DFT results

Formula & Case & Method & Result \\
\hline
gas-phase reaction Si(CH3)3(N(CH3)2) + Si(OH)(OSiH3)3 → Si(CH3)3(OSi(OSiH3)3) + HN(CH3)2 & second reactant: a molecular model of a lone silanol; surface modeled: silica & ωB97X-D3(BJ) & bond length r(Si–N) (reactant 1, reacting bond) 1.74 Å; Si-N Mayer BO (reacting bond, reactant 1) 1.07; atomic charge of Si in the first reactant from Hirshfeld population analysis 0.41 e; length of the hydrogen–oxygen bond that reacts in the second reactant 0.96 Å; Mayer bond index for the H-O bond that reacts in the second reactant 0.93 \\
gas-phase reaction Si(CH3)3(NHSi(CH3)3) + cyclo[NHSiH2NHSiH2] → Si(CH3)3(cyclo[NSiH2NHSiH2]) + Si(CH3)3(NH2) & second reactant: a molecular model of a silazane ring of two Si; surface modeled: silicon nitride & ωB97X-D3(BJ) & interatomic distance R(Si-N) of the newly created bond in the first product 1.73 Å; Mayer bond order between the newly bonded Si and N atoms in the first product 1.06; Hirshfeld partial charge on Si at the reaction center of the first product 0.43 e; new H–N bond length in the second product 1.01 Å; MBO(H–N) for the new bond in the second product 0.95 \\
the first intermediate in the aqueous cleavage of the Si-N bond of Si(OH)3-NHSi(OH)3 (a cluster model of silicon nitride) by water & 3 further explicit waters, in pure water, associative path; at this point: adduct & B3LYP-D4/C-PCM & Si–N distance to the leaving group 1.915 Å \\
the first intermediate in the aqueous cleavage of the Si-N bond of Si(NH2)2(OH)-NHSiH3 (a cluster model of silicon nitride) by H2PO4⁻ & 3 further explicit waters, etchant at 1 mol/L, associative path; at this point: adduct & B3LYP-D4/C-PCM & Si–N distance to the leaving group 1.735 Å \\
the first intermediate in the aqueous cleavage of the Si-N bond of Si(NH2)3-NHSiH3 (a cluster model of silicon nitride) by H3PO4 with H3O⁺ & 3 further explicit waters, etchant at 1 mol/L, its parts already together, associative path; at this point: adduct & B3LYP-D4/C-PCM & Si–N distance to the leaving group 1.721 Å; Si–O distance to the incoming group 1.692 Å; angle between the newly bound group and the leaving group at the reaction center 118 deg \\
first Si-N hydrolysis intermediate (silicon nitride cluster model Si(NHSiH3)2F-NHSiH3, NH3-assisted, aqueous) & 3 further explicit waters, etchant at 1 mol/L, associative path; at this point: adduct & B3LYP-D4/C-PCM & Si–N distance to the leaving group 1.772 Å; Si–O distance to the incoming group 1.795 Å; angle between the newly bound group and the leaving group at the reaction center 93 deg \\
the second transition state in the aqueous cleavage of the Si-N bond of SiH(NH2)2-NHSiH3 (a cluster model of hydrogen-rich nitride or polysilazane) by F⁻ & 3 further explicit waters, etchant at 1 mol/L, associative path; at this point: H transfer & B3LYP-D4/C-PCM & Si–N distance to the leaving group 1.967 Å; magnitude of the unstable-mode frequency 1045 cm^-1 \\
first intermediate in the aqueous cleavage of the Si-N bond of Si(CH3)(NH2)2-NHSiH3 (a cluster model of SiCN) by acid hydrolysis with H3O⁺ & 3 further explicit waters, etchant at 1 mol/L, associative path; at this point: adduct & B3LYP-D4/C-PCM & Si–N distance to the leaving group 1.735 Å; Si–O distance to the incoming group 1.938 Å; angle between the newly bound group and the leaving group at the reaction center 88 deg \\